1. non-crystalline As2Se3, reaction As-As + H2O → As-OH + H-As of one molecule with one As-As bond, at one 2.57 Å bond picked as typical, with the attacked As bonded to 2 Se and 1 As, and the leaving As to 2 Se and 1 As at angles of 96° and 97° to the bond, at the transition state: r2SCAN+rVV10 (remark: a learned potential made the glass; the highest of 2 saddles; a higher saddle may lie on the way) net Bader charge of the arsenic atom under attack 0.70 e, atoms-in-molecules (AIM) net charge of the leaving arsenic 0.70 e, q_Bader(O of the molecule) -1.19 e, Bader charge of the transferred hydrogen -0.11 e